First-principles data

## SiO2/4H-SiC (polar faces), Si atom (bonded to 3 C at 1.87 to 2.01 Å; 1.8 Å from the defect's centre; 3.5 Å into the 4H-SiC from the interface at the Si face (0001) of 4H-SiC) at a C vacancy (charge 0; 3.8 Å into the 4H-SiC from the interface at the Si face (0001) of 4H-SiC) in a stack
r2SCAN ΔSCF on HSE06 geometries results
remark: atoms' shifts narrowly missed their lab check; one small model of the interface; the frozen core made Si's shifts 12% too large in test molecules
Si 2p binding energy shift with respect to the same atom without the defect: -0.22 eV

## SiO2/Si(111), Si atom (bonded to 1 H at 1.47 Å and 3 O at 1.63 to 1.65 Å; 1.6 Å from the defect's centre; 2.6 Å into the amorphous SiO2 from the interface) at an O dangling bond (backed by one Si) (charge 0; spin moment 1 μB; 4.2 Å into the amorphous SiO2 from the interface) in a stack
HSE06 ΔSCF results
remark: atoms' shifts narrowly missed their lab check; one small model of the interface; the mean of any spin-split line; atoms move off their sites; the defect has rebonded away from its first site; the frozen core made Si's shifts 12% too large in test molecules; includes this model's interface dipole
silicon 2p core-electron binding energy relative to its average inside the Si with the defect absent: 3.48 eV

## monoclinic HfO2(001) on amorphous SiO2, Si atom (bonded to 4 O at 1.59 to 1.81 Å; 3.5 Å from the defect's centre; 1.8 Å into the amorphous SiO2 from the interface) at an O vacancy with added 2 H (charge +4; 0.5 Å into the amorphous SiO2 from the interface) in a stack
PBEsol ΔSCF on HSE06 geometries results
remark: atoms' shifts narrowly missed their lab check; one small model of the interface; atoms move off their sites; the passivant doesn't stay bonded at the defect; the frozen core made Si's shifts 12% too large in test molecules
Si 2p binding energy shift with respect to the same atom without the defect: 1.69 eV
initial-state component of the Si 2p CLS vs. the same atom in the defect-free cell: 1.71 eV
final-state relaxation contribution to the Si 2p BE shift vs. the same atom with no defect: -0.02 eV